Calculated properties

We ran DFT-r2SCAN on tetragonal Bi<sub>2</sub>Ca<sub>2</sub>OSr<sub>2</sub> (space group I4/mmm) and found that its magnetic moment is 0.00 μ_B/atom.
When MgAlSiN3 (space group P21) is calculated with DFT-r2SCAN, the magnetic moment is 0.00 μ_B/atom.